Calculated properties

MgHg3SeTe3 (space group R3m), As substituting for Te (next to 1 Hg and 3 Mg), 1 in 12
functional: r2SCAN meta-GGA
calculated energy gap between occupied and unoccupied states: 0.000 eV

4H-Ag, (10-11) face, 6.6 Å film
functional: CHGNet 0.3.0 (machine-learned potential)
surface energy σ: 0.55 J/m²
experiment: Ag (Fm-3m): mean surface energy 1.14 J/m² (crystal-vapour)

CaMgP2Se6 (space group R3)
functional: rVV10
electron effective mass m*: 0.75 m_0

Nb5Cu (space group P4/mmm), (110) face, 7.0 Å film
functional: PET-OMat-S (machine-learned potential)
surface energy σ: 2.08 J/m²

Sc4PtNi3 (space group R-3m)
functional: MACE-MPA-0 (machine-learned potential)
c44: 47.97 GPa
Poisson's ratio (Voigt–Reuss–Hill average): 0.325
aggregate compressional wave velocity V_P: 5.036 km/s
transverse wave speed c_T in a polycrystalline solid: 2.565 km/s
θ_D^el: 336.3 K

Ag2GeTe3 (space group Cc), niobium substituting for germanium, 1 in 6
functional: r2SCAN meta-GGA
net μ_spin per cell: 0.976 Bohr magnetons
largest local spin magnetic moment μ_spin: 0.551 Bohr magnetons

ordered Mg0.25Cd0.75S0.25Te0.75 (space group R3m), neutral magnesium vacancy defect, 32-atom cell, from the pure elements
functional: DFT (PBEsol)
remark: doubtful
defect formation energy: 3.32 eV

Pt6CoAl2 (space group Fmmm)
functional: SOGGA
net magnetic moment μ: 0.22 Bohr magnetons per atom

NiC2N2SeS (space group Cm)
functional: rev-vdW-DF2
shear modulus (VRH average): 12.92 GPa
Young's modulus (Voigt–Reuss–Hill average): 33.37 GPa
largest local spin magnetic moment μ_spin: 1.250 Bohr magnetons
NiC2N2S2–NiC2N2Se2 mixing energy (C2/m endmembers as reference): 1.837 meV per atom
Poisson's ratio (Voigt–Reuss–Hill average): 0.292

CaAl2As2 (space group R-3m), neutral arsenic antisite on the aluminum site, 65-atom cell, from the pure elements
functional: r2SCAN+D4
remark: doubtful: it includes the strain energy of another functional's geometry
defect formation energy: 2.05 eV

Sc6WO12 (space group R-3)
functional: optB88-vdW
calculated widest gap in the density of states around E_F: 3.163 eV
calculated energy gap between occupied and unoccupied states: 3.163 eV

Sn2GeSSe5 (space group Cm)
functional: DFT-LDA
Sn3SSe5–Ge3SSe5 mixing energy (P31m endmembers as reference): 12.64 meV per atom

RuAsS (space group P21)
functional: DFT (PBEsol)
calculated bandgap: 1.04 eV
experiment: RuAsS (arsenopyrite type, P21/c): optical gap 1.2 eV (298 K, approximate, diffuse reflectance)

Au4In2Sb (space group R-3m), (0001) face, 13.2 Å film
functional: r2SCAN meta-GGA
work function Φ: 4.46 eV

V2NiSi2 (space group C2/m)
functional: DFT (PBEsol)
density of electronic states g(E) within roughly 0.2 eV on either side of the Fermi level: 0.490 states/eV per atom
shear modulus (VRH average): 82.62 GPa
Young's modulus (Voigt–Reuss–Hill average): 217.9 GPa
Poisson's ratio (Voigt–Reuss–Hill average): 0.319
aggregate compressional wave velocity V_P: 7.324 km/s
transverse wave speed c_T in a polycrystalline solid: 3.777 km/s

Mg2Zn2Al (space group P4/mbm), (100) face, 16.5 Å film
functional: HSE06 hybrid DFT
calculated bandgap: 0.00 eV

2H-WTe2 (space group P63/mmc)
functional: r2SCAN+rVV10
bulk elastic modulus: 40 GPa

ordered ZrPdCuGa0.5Al0.5 (space group P-4m2)
functional: r2SCAN meta-GGA
density of electronic states g(E) within roughly 0.4 eV on either side of the Fermi level: 0.393 states/eV per atom

WCl2Br2 (space group Immm), neutral tungsten antisite on the bromine site (site 1 of 2), 30-atom cell
functional: r2SCAN+rVV10
net μ_spin per cell: 1.001 Bohr magnetons
largest local spin magnetic moment μ_spin: 0.871 Bohr magnetons

TiTaV2O6 (space group R3), neutral titanium antisite on the vanadium site (site 2 of 2), 40-atom cell, from the pure elements
functional: r2SCAN+D3(BJ)-ATM
remark: doubtful
defect formation energy: -1.12 eV

CoNi2Zn (space group P4/mmm), (110) face, 5.3 Å film
functional: optPBE-vdW
net magnetic moment μ: 0.64 Bohr magnetons per atom

Nb8ReWMo2 (space group C2/m)
functional: MACE-MPA-0 (machine-learned potential)
formation energy from the elements: -0.13 eV/atom

Cs4H3Br (space group Pmmm)
functional: DFT (PBEsol)
shear modulus (VRH average): 6.44 GPa
Young's modulus (Voigt–Reuss–Hill average): 16.11 GPa
Poisson's ratio (Voigt–Reuss–Hill average): 0.250
aggregate compressional wave velocity V_P: 2.345 km/s
transverse wave speed c_T in a polycrystalline solid: 1.354 km/s
θ_D^el: 135.2 K

Ca2MnO4 (space group Pbam), (010) face, 9.2 Å film
functional: PBEsol+U
remark: doubtful: it includes the strain energy of another functional's geometry
surface energy σ: 1.78 J/m²